Computed values

Crystal	Space group	System	Theory	Closest cadmium–oxygen distance, charge state +1 [angstrom]	off-center displacement of Cd (charge state +1) [angstrom]	Closest cadmium–oxygen distance, charge state 0 [angstrom]	off-center displacement of Cd (charge state 0) [angstrom]
Mg1 O2 Zn1	Pmc21, no. 26	Cd_Zn defect, ordered phase of the alloy	DD-RSH-CAM	2.09	0.27	2.14	0.02